Simulation summary

Formula	System	Theory	Remark	Emission FWHM at 0 K for electron capture in charge state 0 [eV]
baddeleyite-type hafnium(IV) oxide	As substitutional on O (As_{O}), on the O site with 3 Hf neighbours at a mean 2.08 Å, net spin 1 μB at charge 0 and 0 μB at charge -1	DD-r2SCAN	one charge is never the lowest (negative U); such values missed their lab check	0.50